Calculated properties

Crystal & Space group & Case & Method & Surface energy γ [J/m2] \\
\hline
Mg$_2$ZnO$_3$ & #71 & (001)-oriented surface, 4.5 Å thick & rigid-ion Morse (force field) & 2.03 \\